First-principles data

Within HSE, SrS2 (Immm) is found to have an energy of formation of -1.47 eV per atom.